First-principles data

Within r2SCAN, the CoB(001) surface (space group Pnma) (CoB termination above CoB) is found to have a tensile surface stress averaged over directions of 2.1 N/m.